| compound | system | functional | remark | thermochemical threshold energy at 0 K [eV] |
|---|---|---|---|---|
| formation of the Ir(CO)⁺/Br⁻ ion pair in electron collisions with free IrBr(CO) molecules | - | ωB97M-V//ωB97X-D3(BJ) | not checked against measurements | 8.07 |
| dissociative ionization of gas-phase RuO2Cl2 by electron impact to give RuOCl2⁺ + O + 2e⁻ | - | r2SCAN-D4//ωB97X-D3(BJ) | not checked against measurements | 13.70 |
| gas-phase dissociative electron attachment e⁻ + ZnH(OMe) → ZnH⁻ + OCH3 | - | r2SCAN-D4//ωB97X-D3(BJ) | not checked against measurements | 2.75 |
| formation of the NF⁺/Cl⁻ ion pair in electron collisions with free NFCl molecules | - | CCSD(T)//ωB97X-D3(BJ) | not checked against measurements | 10.62 |
| gas-phase dissociative electron attachment e⁻ + SiMe3(NC4H8) → SiMe3 + NC4H8⁻ | ligand: pyrrolidino | B2GP-PLYP-D3(BJ)//ωB97X-D3(BJ) | not checked against measurements | 3.51 |
| dissociative ionization of gas-phase ZnH(SiH3) by electron impact to give Zn(SiH3)⁺ + H + 2e⁻ | - | r2SCAN-D4//ωB97X-D3(BJ) | not checked against measurements | 10.20 |
| electron-impact ion-pair formation from gas-phase SiH(SiH3)2 producing SiH3SiH⁻ and SiH3⁺ | - | ωB97M-V//ωB97X-D3(BJ) | not checked against measurements | 8.90 |
| gas-phase dissociative ionization e⁻ + GaH2(SiMe3) → GaH2⁺ + SiMe3 + 2 e⁻ | - | PBE0-D3(BJ)//ωB97X-D3(BJ) | not checked against measurements | 9.90 |
| the gas-phase dissociative electron attachment e⁻ + ZrCl(OH)2 → ZrCl(OH)⁻ + OH | - | PBE0-D3(BJ)//ωB97X-D3(BJ) | not checked against measurements | 4.69 |
| Al–H bond scission on electron attachment to gas-phase AlH giving Al⁻ and neutral H | - | B2GP-PLYP-D3(BJ)//ωB97X-D3(BJ) | not checked against measurements | 2.66 |
| gas-phase DEA reaction CdF2 + e⁻ → CdF⁻ + F | - | PBE0-D3(BJ)//ωB97X-D3(BJ) | not checked against measurements | 2.23 |
| formation of the SiClI⁺/H⁻ ion pair in electron collisions with free SiHClI molecules | - | CCSD(T)//ωB97X-D3(BJ) | not checked against measurements | 10.41 |
| the gas-phase dissociative electron attachment e⁻ + nBuSH → nBu + SH⁻ | parent molecule: 1-butanethiol | r2SCAN-D4//ωB97X-D3(BJ) | not checked against measurements | 0.69 |
| gas-phase ion-pair formation e⁻ + InMe2(SiH3) → InMe(SiH3)⁺ + CH3⁻ + e⁻ | - | ωB97M-V//ωB97X-D3(BJ) | not checked against measurements | 8.53 |
| the gas-phase ion-pair formation e⁻ + Si(NMe2)2(OMe) → Si(NMe2)(OMe)⁺ + NMe2⁻ + e⁻ | - | r2SCAN-D4//ωB97X-D3(BJ) | not checked against measurements | 9.30 |
| gas-phase DEA reaction H2NCH2CH2NH2 + e⁻ → NH2CHCH2NH2⁻ + H | parent molecule: ethylenediamine | ωB97M-V//ωB97X-D3(BJ) | not checked against measurements | 3.99 |
| the gas-phase dissociative electron attachment e⁻ + ZrMe(OMe) → Zr(OMe)⁻ + CH3 | - | B2GP-PLYP-D3(BJ)//ωB97X-D3(BJ) | not checked against measurements; a ground state's spin is unsure; spin-contaminated | 2.54 |
| gas-phase dissociative ionization e⁻ + AsH2(iPr) → AsH2⁺ + iPr + 2 e⁻ | - | r2SCAN-D4//ωB97X-D3(BJ) | not checked against measurements | 11.87 |
| Ru(CO)(PH3)⁺ + CO + 2e⁻ channel in electron ionization of gas-phase Ru(CO)2(PH3) | - | B2GP-PLYP-D3(BJ)//ωB97X-D3(BJ) | not checked against measurements | 8.90 |
| gas-phase dissociative ionization e⁻ + WCpH2 → WCpH⁺ + H + 2 e⁻ | - | r2SCAN-D4//ωB97X-D3(BJ) | not checked against measurements; a ground state's spin is unsure | 9.27 |
| the gas-phase dissociative ionization e⁻ + TaF3Cl2 → TaF2Cl2 + F⁺ + 2 e⁻ | - | ωB97M-V//ωB97X-D3(BJ) | not checked against measurements | 23.08 |
| gas-phase dissociative electron attachment e⁻ + Hf(NMe2)3(NEtMe) → Hf(NMe2)2(NEtMe)⁻ + NMe2 | - | r2SCAN-D4//ωB97X-D3(BJ) | not checked against measurements | 3.79 |
| gas-phase dissociative electron attachment e⁻ + Hf(OtBu)4 → Hf(OtBu)3⁻ + OtBu | - | B2GP-PLYP-D3(BJ)//ωB97X-D3(BJ) | not checked against measurements | 4.99 |
| Cl⁻ + Si(SiCl3)⁺ (rearranged) ion-pair channel of gas-phase Si(SiCl3)Cl under electron impact | - | CCSD(T)//ωB97X-D3(BJ) | not checked against measurements | 8.09 |